DFT results

1. (130)-oriented YGe3 surface (Cmcm, #63): GGA-PBEsol surface energy γ 1.04 J m-2